DFT (r2SCAN) run on Ta2Al (I4/mcm), (101) surface, 5.9 Å film finished: mean density of states in a window of roughly ±0.2 eV centred on E_F = 0.783 states/eV per atom
hybrid DFT (HSE06) run on In3 Pd2 Sr2 (C2/m, No. 12), (001)-oriented surface, 13.9 Å slab finished: mean density of states in a window of roughly ±0.2 eV centred on E_F = 0.468 states/eV per atom
hybrid DFT (HSE06) run on Sc5Co (C2/m), (100) surface, 15.2 Å film finished: mean density of states in a window of roughly ±0.2 eV centred on E_F = 0.885 states/eV per atom
hybrid DFT (HSE06) run on Al1 Mo1 (Fd-3m, No. 227) finished: mean density of states in a window of roughly ±0.2 eV centred on E_F = 0.188 states/eV per atom
r²SCAN+D4 run on tetragonal CeC2 (I4/mmm), (110) surface, 7.9 Å film (remark: doubtful: the average over energy may be far from the value at the Fermi level itself, and can even change the other way) finished: mean density of states in a window of roughly ±0.2 eV centred on E_F = 1.713 states/eV per atom
optPBE-vdW run on Ca1 Pd4 Sn2 (I4/mcm, No. 140), (101)-oriented surface, 11.6 Å slab finished: mean density of states in a window of roughly ±0.2 eV centred on E_F = 0.454 states/eV per atom
DFT (r2SCAN) run on Pt3Al (Pm-3m) finished: mean density of states in a window of roughly ±0.2 eV centred on E_F = 0.652 states/eV per atom, mean Fermi velocity ⟨v_F⟩ = 4.020 10⁵ m/s
AM05 run on Mn2AlSi (I4/mmm), (100) surface, 5.6 Å film finished: mean density of states in a window of roughly ±0.2 eV centred on E_F = 0.681 states/eV per atom, near-E_F spin polarization = -8.76 %, maximum local spin moment = 3.145 μB
DFT (r2SCAN) run on Ir2 Ti3 W1 (P4/mmm, No. 123), (101)-oriented surface, 8.8 Å slab finished: mean density of states in a window of roughly ±0.2 eV centred on E_F = 0.882 states/eV per atom
DFT (LDA) run on Pt3 Zn2 (R-3m, No. 166), (10-11)-oriented surface, 9.7 Å slab finished: mean density of states in a window of roughly ±0.2 eV centred on E_F = 0.586 states/eV per atom
SOGGA run on Cu1 Ti3 (P4/mmm, No. 123), (110)-oriented surface, 6.1 Å slab finished: mean density of states in a window of roughly ±0.2 eV centred on E_F = 1.787 states/eV per atom
DFT (r2SCAN) run on Co4 Ni2 Pt1 (R3m, No. 160), (11-20)-oriented surface, 6.4 Å slab (remark: doubtful: the k-mesh, or the interpolation on it, may be too coarse) finished: mean density of states in a window of roughly ±0.2 eV centred on E_F = 0.815 states/eV per atom
HLE17 run on Co1 Cu1 Pt2 (P4/mmm, No. 123), (110)-oriented surface, 3.8 Å slab finished: mean density of states in a window of roughly ±0.2 eV centred on E_F = 0.725 states/eV per atom, near-E_F spin polarization = -55.76 %, maximum local spin moment = 2.103 μB
hybrid DFT (HSE06) run on Hf1 Ir3 Sc2 (P4/mmm, No. 123) finished: mean density of states in a window of roughly ±0.2 eV centred on E_F = 0.192 states/eV per atom
WC run on Hf2 Si1 (P-62m, No. 189), (10-10)-oriented surface, 18.8 Å slab finished: mean density of states in a window of roughly ±0.2 eV centred on E_F = 0.686 states/eV per atom
GAM run on Ag1 Cu4 (I4/mmm, No. 139), (110)-oriented surface, 7.5 Å slab (remark: doubtful) finished: mean density of states in a window of roughly ±0.2 eV centred on E_F = 0.329 states/eV per atom